[rev-vdW-DF2] interstitial carbon in the subsurface region of TiN(100), 1.4 × 10¹⁴ C atoms/cm², most stable position down to a depth of 2.15 Å (remark: this method missed its lab check on pure metals; a host atom moved far off its site; reference state: run without spin, though it may be magnetic): relative energy vs. surface C = -0.64 eV